DFT (r2SCAN) gives an In atom (bonded to 5 O; 3.75 Å from the defect) at an O vacancy (charge 0; the missing O was bonded to 2 In and 1 Ga; nearest metals Ga at 1.7 Å, In at 1.9 Å, In at 2.7 Å, In at 3.5 Å and In at 3.6 Å) in amorphous InGaZnO4 (remark: not checked against measurements; a learned potential made the glass; with the core hole its sign may differ) an initial-state indium 1s core-electron binding energy minus its mean value in the film without defects of 0.10 eV and an initial-state contribution to the In 1s binding energy shift, referenced to the same atom with no defect present of -0.10 eV.
ωB97M-V/SMD//B3LYP-D4 with 12 explicit outer waters gives the ionization of the monoanion [Pt(OH)₅(H₂O)]⁻ to the dianion [Pt(OH)₆]²⁻ and H⁺ in aqueous media (remark: this method missed its lab check; the method's mean absolute error on like measurements is 1.6 log units) a pK_a at 25 °C of 6.9 and a standard Gibbs free energy of reaction at 25 °C of 39.2 kJ/mol.